First-principles data

rhombohedral As2MoSi2 (#160), spin-unpolarized | HSE06 | volume 19.3 Å³ per atom
tetragonal NaTaTe4Tl2 (#121) | r2SCAN+rVV10 | calculated band gap 1.35 eV
rhombohedral H3Hf5 (#166) | r2SCAN, from the Fermi surface | mean plasma frequency 3.35 eV
tetragonal HfNi2Si2 (#139) | phonons alone in PBEsol, at 300 K | mean free path of electrons at 300 K 8.8 nm